Computed values

scalar-relativistic MP2 gives an isolated neutral C–Hf atom pair (lowest electronic state found, head-on collision, by centre-of-mass energy) (remark: not checked against measurements; lacks spin-orbit coupling, which matters here) a r_min at 1 eV of 1.366 Å, a r_min at 3 eV of 1.319 Å, a r_min at 10 eV of 1.204 Å and a r_min at 100 eV of 0.831 Å. scalar-relativistic PBE0 gives an isolated neutral H–Zn atom pair (lowest electronic state found, head-on collision, by centre-of-mass energy) (remark: not checked against measurements) a r_min at 1 eV of 1.152 Å, a r_min at 3 eV of 1.037 Å, a r_min at 10 eV of 0.846 Å, a r_min at 30 eV of 0.636 Å, a r_min at 100 eV of 0.428 Å and a r_min at 300 eV of 0.2841 Å.